Simulation summary

crystal  case  theory  length of the Zr–I bond [Å]
gaseous zirconium tetraiodide (ZrI4)  Zr atom (bonded to 4 I), one molecule in free space  r²SCAN+rVV10  2.69